[r²SCAN] Y₂ThRu₃ in P3̄m1: interband ε2 (0.5 eV) = 48, interband ε2 (0.75 eV) = 42, interband ε2 (1 eV) = 32, interband ε2 (1.25 eV) = 24, interband ε2 (1.5 eV) = 17, interband ε2 (2 eV) = 14
[r²SCAN] Ba₂CuZn₆Al in R3̄m: electrons per atom (filled shells, Ba 5p) = 6.0, band centre from the Fermi level (filled shells, Ba 5p) = -13.89 eV, electrons per atom (filled shells, Cu 3d) = 9.8, band centre from the Fermi level (filled shells, Cu 3d) = -3.42 eV, electrons per atom (filled shells, Zn 3d) = 10, band centre from the Fermi level (filled shells, Zn 3d) = -7.45 eV
[r²SCAN] Ca3Zn4Sn4 in Immm: energy of formation = -0.46 eV per atom
[r²SCAN] Ce3Al in Pm-3m: energy of formation = -0.23 eV per atom [expt.: Ce3Al (P63/mmc): formation enthalpy -22 kcal/mol, or -0.239 eV/atom (298 K)]
[r2SCAN+rVV10] C13H14ClN5 in P-1: energy of formation = -0.01 eV per atom
[r²SCAN] Ca4Pd4Ge3 in C2/c: mean Bader basin volume (Ca) = 13.9 Å³, mean Bader basin volume (Pd) = 24.9 Å³, mean Bader basin volume (Ge) = 23.4 Å³
[r2SCAN+U] Ba₄NiO₆ in R3̄c: hole mass (in the ab plane) = 2.9 m_e, hole mass (along c) = 0.97 m_e
[r2SCAN+rVV10] Tl₂PbTe₂ in R3̄m: energy above hull = 24 meV/atom, cohesive energy = 2.95 eV/atom, density = 8.41 g/cm³, formation energy with spin-orbit coupling = -0.321 eV/atom
[r2SCAN+rVV10] BaGa2SnSe6 in C2/c: mean Bader charge (Ba) = 1.49 e, mean Bader charge (Ga) = 1.09 e, mean Bader charge (Sn) = 1.27 e, mean Bader charge (Se) = -0.82 e
[r2SCAN+U] CsNiO₂ in C2/m: mean electron mass = 9.20 electron masses
[r2SCAN+rVV10 shifted to the HSE06 gap] RuBi₄Cl₂ in I4/m: calculated onset above band gap = 0.31 eV, onset of direct absorption at 10 per μm = 1.80 eV, direct absorption at 589 nm = 20 per μm, efficiency of an ideal solar cell 0.5 μm thick by direct absorption = 24.9 %
[r2SCAN+rVV10] Ba₂NiP₂ in C2/m: interband ε2 (3 eV) = 8.4, interband ε2 (5 eV) = 6.9